Computed values

Task: estimate the DFT-r2SCAN result for a Zn_In center in InGaZnO4 (P2/m, no. 10) (ordered cation arrangement, most stable geometry at each charge q) (remark: not checked against measurements).
Answer: relaxation volume (charge -1, Fermi level at the valence band top) -5.5 Å³, relaxation volume (charge -1, Fermi level at the conduction band bottom) -8.7 Å³, slope of the formation energy with tensile biaxial strain in the (001) plane (charge -1, Fermi level at the valence band top) 40 meV/% and slope of the formation energy with tensile strain under uniaxial stress along [100] (charge -1, Fermi level at the valence band top) 28 meV/%

Q: What does DFT-r2SCAN give for off-center substitutional B at the Ti site in TiSi2 (Fddd, no. 70) (a shortest, b intermediate, c longest) (remark: another form has nearly the same energy)?
A: The relaxation volume (192-site supercell) is -1.5 Å³, the distance from the defect atom to the nearest Si atom is 2.09 Å, the displacement of the B defect atom from the center of its site is 1.16 Å and the Bader charge of the B defect atom is -1.33 e.

Task: estimate the DFT-HSE06 result for a Ga_Si center in Si (ground-state structure at each charge state q).
Answer: relaxation volume (charge -1, Fermi level at the valence band top) 3.3 Å³, relaxation volume (charge -1, Fermi level at the conduction band bottom) 6.1 Å³, slope of the formation energy with tensile biaxial strain in the (001) plane (charge -1, Fermi level at the valence band top) -25 meV/% and slope of the formation energy with tensile strain under uniaxial stress along [110] (charge -1, Fermi level at the valence band top) -12 meV/%

Q: What does DFT-HSE06 give for a Ge_N center in β-Si3N4 (ground-state structure at each charge state q) (remark: not checked against measurements)?
A: The relaxation volume (charge +3, Fermi level at the valence band top) is 3.5 Å³, the relaxation volume (charge +3, Fermi level at the conduction band bottom) is 10.1 Å³, the slope of the formation energy with tensile biaxial strain in the (001) plane (charge +3, Fermi level at the valence band top) is -303 meV/%, the slope of the formation energy with tensile strain under uniaxial stress along [100] (charge +3, Fermi level at the valence band top, minimum over orientations) is -136 meV/% and the slope of the formation energy with tensile strain under uniaxial stress along [100] (charge +3, Fermi level at the valence band top, maximum over orientations) is -25 meV/%.